We ran GGA-PBEsol on Dy substituting for Y in YB6 (Pm-3m) (1 in 8) and found that its density of states within about 0.4 eV of the Fermi level is 0.192 states/eV per atom, its spin polarisation near the Fermi level is -38.20 %, its net spin moment of the cell is 4.481 μB and its largest spin moment on one atom is 4.479 μB.
We ran HSE on InCu$_{2}$SeS$_{2}$ (Cc) and found that its density of states within about 0.4 eV of the Fermi level is 0.384 states/eV per atom.
When neutral antisite Ca on the La sublattice (site 1 of 2) in La$_{5}$CaS$_{8}$ (I-4) (28-atom supercell) is calculated with r²SCAN, the density of states within about 0.4 eV of the Fermi level is 0.481 states/eV per atom.
When Si substituting for C (site 1 of 3) in Hf5TiC3N3 (P3m1) (1 in 9) is calculated with HSEsol, the density of states within about 0.4 eV of the Fermi level is 0.215 states/eV per atom.
We ran rev-vdW-DF2 on N-site P in Hf$_{6}$NO (R-3) (substitution level 1/4) and found that its density of states within about 0.4 eV of the Fermi level is 0.474 states/eV per atom.
When Cu-site Fe (site 1 of 6) in Cu$_{3}$NiCo$_{2}$ (P3m1) (doped with 16.7% iron) is calculated with GGA-PBEsol, the density of states within about 0.4 eV of the Fermi level is 1.000 states/eV per atom and the largest spin moment on one atom is 1.940 μB.
We ran GGA-PBEsol on Co substituting for Ni in Ca2Rh3Ni (R-3m) (1 in 4) and found that its density of states within about 0.4 eV of the Fermi level is 1.021 states/eV per atom, its spin polarisation near the Fermi level is -9.93 %, its net spin moment of the cell is 1.363 μB and its largest spin moment on one atom is 1.196 μB.
When B-site C in Pt$_{3}$B$_{2}$ (R-3c) (substitution level 1/16) is calculated with MS0, the density of states within about 0.4 eV of the Fermi level is 0.169 states/eV per atom.
When a neutral Co vacancy in AlGaNi$_{2}$Co$_{2}$Ti$_{2}$ (P-4m2) (32-atom supercell) is calculated with r2SCAN+rVV10, the density of states within about 0.4 eV of the Fermi level is 0.334 states/eV per atom, the spin polarisation near the Fermi level is 57.32 %, the net spin moment of the cell is 12.99 μB and the largest spin moment on one atom is 1.449 μB.
We ran r²SCAN on Fe-site Cr (next to 4 Co, 4 Fe, 2 Ni and 2 Pt) in Ni$_{2}$PtCoFe$_{4}$ (Pmm2) (substitution level 1/16) (remark: doubtful: the cells may differ in a second way, such as a distortion that only some of them made, so their differences needn't come from the stated change) and found that its density of states within about 0.4 eV of the Fermi level is 0.665 states/eV per atom and its spin polarisation near the Fermi level is -58.90 %.
We ran r²SCAN on Rh$_{4}$MnTi$_{3}$ (P4/mmm) (remark: not the ground state) and found that its density of states within about 0.4 eV of the Fermi level is 0.774 states/eV per atom, its spin polarisation near the Fermi level is -5.78 % and its largest spin moment on one atom is 3.974 μB.
When a neutral Pd vacancy (next to 4 Nb and 8 Pd) in Pd$_{6}$NbCa (P4/mmm) (32-atom supercell) is calculated with HSE (remark: doubtful), the density of states within about 0.4 eV of the Fermi level is 0.222 states/eV per atom.
We ran MS-PBEl on Pt (I4/mmm) and found that its density of states within about 0.4 eV of the Fermi level is 1.488 states/eV per atom.
We ran GGA-PBEsol on neutral antisite Pd on the Te sublattice in Pd$_{5}$MgTe (P4/mmm) (28-atom supercell) and found that its density of states within about 0.4 eV of the Fermi level is 0.645 states/eV per atom.
We ran HSE on InMg$_{3}$ (P6$_{3}$/mmc) and found that its density of states within about 0.4 eV of the Fermi level is 0.379 states/eV per atom.
We ran SCAN on Pb-site Nb in PbO$_{2}$ (Pnma) (doped with 25% niobium) and found that its density of states within about 0.4 eV of the Fermi level is 0.146 states/eV per atom.
We ran AM05 on Pt$_{3}$CoTi$_{4}$Si$_{4}$ (Pm) and found that its density of states within about 0.4 eV of the Fermi level is 0.583 states/eV per atom.
We ran OFR2 on In-site Sn in Ga$_{3}$In (P4mm) (substitution level 1/8) (remark: doubtful) and found that its density of states within about 0.4 eV of the Fermi level is 0.370 states/eV per atom.
We ran r2SCAN+SOC on TaNb4 (I4/m) and found that its density of states within about 0.4 eV of the Fermi level is 1.352 states/eV per atom.
When Cd substituting for Mg in MgScPt (P31m) (1 in 9) is calculated with GGA-PBEsol, the density of states within about 0.4 eV of the Fermi level is 0.749 states/eV per atom.
We ran HSE on Cd substituting for In in ScPtPdIn (F-43m) (1 in 8) and found that its density of states within about 0.4 eV of the Fermi level is 0.386 states/eV per atom.
When a neutral Mo vacancy in AlCo$_{2}$Mo (P4/mmm) (32-atom supercell) is calculated with r²SCAN, the density of states within about 0.4 eV of the Fermi level is 0.632 states/eV per atom.
When Ga$_{2}$Zn$_{2}$Y (P4/nmm) is calculated with r²SCAN, the density of states within about 0.4 eV of the Fermi level is 0.240 states/eV per atom.
When AlIn$_{3}$Sb$_{4}$ (P-1) is calculated with r2SCAN+SOC, the density of states within about 0.4 eV of the Fermi level is 0.513 states/eV per atom.
When K-site Ba in RuScK$_{2}$O$_{6}$ (Fm-3m) (substitution level 1/8) is calculated with HSE, the density of states within about 0.4 eV of the Fermi level is 0.379 states/eV per atom.
When orthorhombic hafnium tungsten iridium oxide Hf₂WIrO₈ (No. 35) is calculated with r2SCAN+rVV10, the density of states within about 0.4 eV of the Fermi level is 0.171 states/eV per atom.
We ran TASK on a neutral Sc-on-Ti antisite in Ba3ScTi2O9 (P-3m1) (30-atom cell) and found that its density of states within about 0.4 eV of the Fermi level is 0.488 states/eV per atom, its spin polarisation near the Fermi level is -65.25 % and its largest spin moment on one atom is 0.244 μB.
We ran r2SCAN+SOC on SrRh6SbAs3 (P-6m2) and found that its density of states within about 0.4 eV of the Fermi level is 0.487 states/eV per atom.
We ran GGA-PBEsol on neutral N at an interstitial site in Al$_{3}$Cu$_{2}$Ir (P4/mmm) (24-atom supercell) and found that its density of states within about 0.4 eV of the Fermi level is 0.284 states/eV per atom.
When Sn$_{2}$YCa (P4/mmm) is calculated with HSE, the density of states within about 0.4 eV of the Fermi level is 0.479 states/eV per atom, the shear modulus (Hill average) is 24.53 GPa, the Young's modulus (Hill average) is 63.29 GPa, the elastic constant C11 is 81.55 GPa, the elastic constant C12 is 24.29 GPa and the elastic constant C13 is 35.33 GPa.
When Sb substituting for Si in Co2AlSi2 (P-3m1) (1 in 18) is calculated with r²SCAN, the density of states within about 0.4 eV of the Fermi level is 0.301 states/eV per atom.
We ran GGA-PBEsol on Mo-site In in MoV$_{2}$CrO$_{6}$ (R3) (substitution level 1/4) (remark: not the ground state; doubtful: the cell isn't fully relaxed) and found that its density of states within about 0.4 eV of the Fermi level is 0.492 states/eV per atom, its spin polarisation near the Fermi level is 35.80 %, its net spin moment of the cell is 14.87 μB and its largest spin moment on one atom is 2.229 μB.